{"formula": "ScTi5W2Zn4", "sg": "I4/mmm", "xc": "r2SCAN meta-GGA", "volume [Å³/atom]": 16}
{"formula": "GaNi4Zr", "sg": "F-43m, no. 216", "xc": "PET-OMat-S (machine-learned potential)", "volume [Å³/atom]": 13}
{"formula": "Al2GaIn2N5", "sg": "R3m, no. 160", "case": "+2% uniaxial strain along [1-100]", "xc": "SevenNet-0 (machine-learned potential)", "volume [Å³/atom]": 13}
{"formula": "WZr2TiN4", "sg": "Pmm2", "xc": "rev-vdW-DF2", "volume [Å³/atom]": 11}